Simulation summary

melt-quenched amorphous InGaZnO4 (quench rate 270 K/ps), O atom (bonded to 1 In and 2 Ga; 3.19 Å from the defect) at an O vacancy (charge 0; the missing O was bonded to 1 In, 1 Ga and 2 Zn; nearest metals In at 1.6 Å, Zn at 1.8 Å, Ga at 2.3 Å, Zn at 2.8 Å and Ga at 3.4 Å)
functional: LAK on r2SCAN geometries
remark: such values missed their lab check; a learned potential made the glass
¹⁷O quadrupole coupling C_Q (eQV_zz/h): 4.35 MHz